Simulation summary

Si substituting for Ni at the coincidence interface of Si-terminated NiSi2(111) with Ti-terminated TiN(111), antisite areal density 1/0.88 nm⁻², 7:12 coincidence-site supercell, twisted by 10.9°, with -2.8% and -2.8% strain on TiN | r²SCAN (remark: this method missed its lab check; an idealized interface, with no sites tried inside the TiN; the conductor would break within itself first) | per-antisite change in the ideal work of separation (Rice–Wang), TiN fracture surface, negative if embrittling: -0.08 eV | ΔW_sep per area (antisite on the TiN fracture surface): -0.01 J/m2
reaction 2 MoOF4(g) + 3 H2(g) → Mo(s) + MoO2F2(g) + 6 HF(g) | r²SCAN+rVV10//rev-vdW-DF2 (remark: this method missed its lab check, putting depositions too far uphill) | ΔE_elec of reaction: 2.26 eV | ΔG at 200 °C with each gas at 1 bar: 1.09 eV | ΔG at 300 °C with each gas at 1 bar: 0.77 eV | ΔG at 400 °C with each gas at 1 bar: 0.46 eV
low-density amorphous InGaZnO₄ (5.24 g/cm³), O atom (neighbours Ga at 1.80 Å (which has 3 O), Zn at 1.93 Å (4 O), Zn at 1.95 Å (4 O); 2.88 Å from the defect) at an O vacancy holding two H (charge 0; as two H on metals; the missing O was bonded to 2 Ga and 1 Zn; nearest metals Ga at 1.7 Å, Ga at 1.9 Å, Zn at 3.4 Å, In at 3.9 Å and Ga at 4.1 Å) | LAK ΔSCF on r²SCAN geometries (remark: not checked against measurements; a learned potential made the glass) | O 1s core-level shift (CLS) from the mean O binding energy in the pristine film: -0.33 eV
amorphous phase of In-Ga-Zn-O with 10:1:1 cation stoichiometry, O atom (neighbours Ga at 1.88 Å (which has 4 O), In at 2.19 Å (6 O), In at 2.21 Å (5 O), In at 2.43 Å (5 O); 3.59 Å from the defect) at interstitial H (charge -1; as H on metal; nearest metals In at 1.9 Å, In at 2.2 Å, In at 2.5 Å, In at 3.4 Å and In at 3.6 Å) | LAK on r²SCAN geometries (remark: such values missed their lab check; a learned potential made the glass; usually not the lowest form at this charge; includes a lasting rearrangement of the glass) | ¹⁷O C_Q: -3.24 MHz | EFG asymmetry parameter η: 0.59
abstraction reaction TaBr₅ + SiH₃ → TaBr₄ + SiH₃Br in the gas phase | ωB97M-V//ωB97X-D3(BJ) (remark: this method missed its lab check on transition metals' reaction enthalpies; strong spin-orbit coupling is left out) | 298 K reaction enthalpy: -135.8 kJ mol⁻¹ | reaction Gibbs free energy (T = 100 °C, p = 1 bar): -141.8 kJ mol⁻¹ | reaction Gibbs free energy (T = 200 °C, p = 1 bar): -143.0 kJ mol⁻¹ | reaction Gibbs free energy (T = 300 °C, p = 1 bar): -144.1 kJ mol⁻¹ | reaction Gibbs free energy (T = 400 °C, p = 1 bar): -145.2 kJ mol⁻¹
gas-phase reaction TeH(tBu) → TeH2 + Me2C=CH2 | CCSD(T)//PBE0-D3(BJ) (remark: not checked against measurements; a large T1 diagnostic) | enthalpy of activation at 298 K (one step): 192.0 kJ mol⁻¹
wurtzite AlN with 16.7% Mg and 16.7% Ti on the cation sublattice, (0001) growth plane, +2% biaxial strain, disorder represented by a single quasi-random Al₃₂Mg₈Ti₈N₄₈ supercell | r²SCAN+rVV10 (remark: not checked against measurements) | static dielectric tensor component ε11 = ε22 at constant strain (3 ∥ c): 9.67 | static dielectric tensor component ε33 at fixed strain: 12.84
silicon, pair made of substitutional germanium and the carbon interstitial, charge 0, Cs symmetry, local vibrational mode: the 2nd highest of 2, mainly a stretch of Si-C | HSE06 at r²SCAN's lattice | harmonic frequency calculated in the 64-atom host supercell with one k-point: 956 cm⁻¹
interstitial Cu impurity in hydrogenated silicon carbonitride dielectric (amorphous SiCN:H, [H] = 39 at.%), charge q = +1, average of all cells | RPA on r²SCAN's orbitals (remark: not checked against measurements; the glass is a bond-switching model; from 1 of 4 cells) | correction to the r2SCAN barrier for migrating 10 Å from the lowest-energy site: -0.06 eV
Hf₂Si₂O₅N₂ in non-crystalline form, reaction Si-N + H2O → Si-OH + H-N of one molecule with one Si-N bond, N bound to 3 Si is displaced from Si with 2 O and 2 N ligands, at a single representative 1.7 Å bond forming Si–N–Si angles of 122° and 123° | r²SCAN+rVV10 (remark: a learned potential made the glass; the attacked bond doesn't fully break) | calculated Γ-point band gap of the product supercell: 3.31 eV
β-silicon nitride, zinc-on-silicon substitution, total magnetization (μB): 1 for q = -1, 0 for q = -2 | r²SCAN (remark: such values missed their lab check) | effective phonon energy at charge -1, -1/-2 configuration coordinate: 59 meV | Franck–Condon shift dFC in charge state -2, from the geometry of charge state -1: 0.73 eV | SHR in charge state -2, from the geometry of charge state -1: 8.7 | effective phonon energy at charge -2, -1/-2 configuration coordinate: 73 meV | emission bandwidth at 0 K for electron capture by a center of charge -1: 0.62 eV
otherwise bare Si₀.₅Ge₀.₅(001)-2×1 surface, biaxially strained by −2.0% to match the in-plane lattice of Si, reaction SiH2Cl* → SiH2* + Cl* (decomposition of an adsorbed fragment; the group's Cl moves to a surface Si atom that is three or more bonds from its site, and its Si atom bonds to a surface Ge atom that is two bonds from its site) at the two atoms of one dimer (Si-SiH2Cl and Si-Cl), periodic surface cell, 2.36 nm² | transition-state theory on r²SCAN+rVV10 (remark: this method missed its lab check on barriers; a state with two lone dangling bonds may have a lower, spin-polarized form; one random arrangement of the alloy; the reference surface relaxed to a lower form) | log10(k/s⁻¹) at 400 °C: 5.6 | log10(k/s⁻¹) at 600 °C: 7.1 | log10(k/s⁻¹) at 800 °C: 8.0 | log10(k/s⁻¹) at 1000 °C: 8.6